Simulation summary

At the HSE06 on r2SCAN geometries level, 7.6×10²⁰ cm⁻³ As-doped SiC (polytype 3C, F-43m, C-site dopant fraction 1.56%) (non-SOC calculation, ordered array of neutral impurities, host at its undoped r2SCAN lattice constants) (remark: not checked against measurements) shows a Fermi energy above the conduction band edge for jellium doping of the pure host to the same electron density of 0.436 eV.

According to ωB97M-V with measured sublimation enthalpies, the reaction Ru(CH3)Cp(CO)2(g) + CH3OH(g) → Ru(s) + CpH(g) + HCHO(g) + 2 CO(g) + CH4(g) (remark: this method missed its lab check) has an enthalpy change of the reaction at 298 K of 0.92 eV.

At the collision-limit rate theory on CCSD(T)//ωB97X-D3(BJ) level, ScCl3 + (CH3)2NNH2 → Sc(CH3N(CH3)NH)Cl2 + HCl (protonolysis, gas phase) (remark: the same calculation in ωB97M-V missed its lab check on rates; no saddle was found, and the real rate may be far lower; the pair may be trapped as a complex) shows a decadic logarithm of an upper limit on the reaction rate constant in cm³ per molecule per second at 100 °C in the high-pressure limit of -10.8, a decadic logarithm of an upper limit on the reaction rate constant in cm³ per molecule per second at 200 °C in the high-pressure limit of -10.7, a decadic logarithm of an upper limit on the reaction rate constant in cm³ per molecule per second at 300 °C in the high-pressure limit of -10.6 and a decadic logarithm of an upper limit on the reaction rate constant in cm³ per molecule per second at 400 °C in the high-pressure limit of -10.6.

According to optB88-vdW//r2SCAN+rVV10, the reaction [C2H3O2]* + RuCpEt(CO)2 → [C2H3O2]Ru(C5H5)Et(CO)* + CO (RuCpEt(CO)2 = dicarbonyl(cyclopentadienyl)(ethyl)ruthenium) at a full inhibitor layer of acetic acid (bound by AcOH + NH2* → C2H3O2* + NH3; 4.3 per nm²), less one molecule per cell, on amorphous Si$_{3}$N$_{4}$ with surface densities of 4.3 NH$_{2}$ and 4.3 NH per nm² (supercell area of 1.16 nm²) (remark: not checked against measurements; its edge-sharing tetrahedra may be unusually reactive; one patch of a glass that a learned potential made; the slab has a lower form) has an adsorbed-product state energy with respect to the isolated reactants of 0.85 eV and a reaction energy between isolated reactants and isolated products of 1.18 eV.